Computed values

compound  space group  system  theory  min. optical phonon freq. at Γ (imag. as negative) [1/cm]
C4H7BrINS2  Cc  at 12 GPa  rVV10  56.04